Computed values

Q: What does r²SCAN give for Mg substituting for In in Au6In (P4/mmm) (1 in 4)?
A: The ΔE_sub is -1.2 eV.

Task: estimate the PBEsol result for a Rb atom occupying a K lattice site in K2CoS2 (Ibam) (1/12 substitution) (remark: not the ground state).
Answer: ΔE_sub 0.1 eV

Q: What does r2SCAN+rVV10 give for Al incorporated on the Ga sublattice (Al_Ga) in Zn3GaO4 (No. 121) (substitution level 1/4)?
A: The ΔE_sub is -2.6 eV.

Task: estimate the PBEsol result for Sn incorporated on the Al sublattice (Sn_Al) in Ti4Al (No. 15) (substitution level 1/6).
Answer: ΔE_sub -0.4 eV

Task: estimate the TM result for F incorporated on the N sublattice (F_N) in rock-salt manganese mononitride (No. 225) (substitution level 1/16) (remark: not the ground state; doubtful: it includes the strain energy of another functional's geometry).
Answer: ΔE_sub -1.4 eV

Task: estimate the HSE06 result for O substituting for N in Y5N (R-3m) (1 in 4) (remark: doubtful: it includes the strain energy of another functional's geometry).
Answer: ΔE_sub -2.2 eV

Task: estimate the r²SCAN result for Nb incorporated on the Sn sublattice (Nb_Sn) in Ba3MnSn2O9 (No. 164) (substitution level 1/4) (remark: doubtful: it includes the strain energy of another functional's geometry).
Answer: ΔE_sub -4.9 eV

Task: estimate the r2SCAN+rVV10 result for In incorporated on the Ge sublattice (In_Ge) (site 3 of 7) in ordered Sn0.4375Ge0.4375Si0.125 (No. 156) (substitution level 1/21).
Answer: ΔE_sub 0.5 eV

Task: estimate the AM05 result for Br incorporated on the S sublattice (Br_S) (5-fold site) in SrCuInS3 (No. 63) (substitution level 1/18) (remark: doubtful: it includes the strain energy of another functional's geometry).
Answer: ΔE_sub 0.0 eV

Q: What does HSE06 give for N incorporated on the C sublattice (N_C) (site 4 of 4) in Ta7VC8 (No. 2) (substitution level 1/16)?
A: The ΔE_sub is -1.0 eV.

Task: estimate the r²SCAN result for Cr incorporated on the Al sublattice (Cr_Al) in delafossite copper(I) aluminate (No. 166) (substitution level 1/16).
Answer: ΔE_sub 2.2 eV

Task: estimate the r²SCAN result for S incorporated on the Se sublattice (S_Se) (next to 2 Hf and 1 Te) in a sheet of HfTeSe4 (substitution level 1/24).
Answer: ΔE_sub -0.3 eV

Task: estimate the LDA result for Zr incorporated on the In sublattice (Zr_In) in Bi2Te3-type diindium tritelluride (substitution level 1/14) (remark: doubtful: it includes the strain energy of another functional's geometry).
Answer: ΔE_sub -1.3 eV

Task: estimate the PET-OMAD-S (machine-learned potential) result for Pt incorporated on the Ga sublattice (Pt_Ga) in Sc2AgGa (No. 225) (substitution level 1/8).
Answer: ΔE_sub -1.4 eV

Q: What does PBEsol+D3(BJ) give for Si incorporated on the P sublattice (Si_P) (site 3 of 3) in Al4NP3 (No. 160) (substitution level 1/12) (remark: doubtful: it includes the strain energy of another functional's geometry)?
A: The ΔE_sub is 2.4 eV.

Q: What does r2SCAN+rVV10 give for Nb incorporated on the Cu sublattice (Nb_Cu) in spinel GeCu2O4 (substitution level 1/8) (remark: doubtful: it includes the strain energy of another functional's geometry)?
A: The ΔE_sub is -3.7 eV.